Computed values

## aminated monoclinic HfO2(001), with 3.8 bridging NH2 and 3.8 bridging OH per nm², F atom (bonded to Si; one of 2 alike) of intact adsorbed SiF4, coverage 0.95 per nm²
PBEsol ΔSCF on r2SCAN+rVV10 geometries results
remark: its lab check passed, but had no case like this; the surface is metastable, as it has a lower form
F 1s BE (vs. E_vac of the adsorbate-free surface, one-point calibration to experiment): 689.89 eV